Calculated properties

- clean Si(001)-(2×1), reaction GeH4(g) → GeH3* + H* (dissociative adsorption; GeH3 goes to the Ge atom and H to the Si atom) at neighbouring atoms of two dimers in one row (bare Si and bare Ge), slab model with a 2.36 nm² lateral cell: r2SCAN+rVV10 (remark: a state with two lone dangling bonds may have a lower, spin-polarized form) Ge-Ge bond length of the newly formed bond in the product 2.41 Å, formed H-Si bond length in the final state (FS) 1.49 Å